Computed values

Calculations on an O-vacancy center (2 adjacent O exchanged for 2 N) near the interface in model 2 of the all-amorphous SiO2-on-InGaZnO4 heterostructure (in the amorphous InGaZnO4, 0.5 Å away from interface 2) with HSE06 (remark: one site in one model; a metastable level; the glass itself may hold the carrier; the defect moves or rebonds away from this site; includes a wider rearrangement of the stack; this method missed its lab check) yield a (-1/-2) charge transition level above the a-InGaZnO4 VBM of 1.96 eV.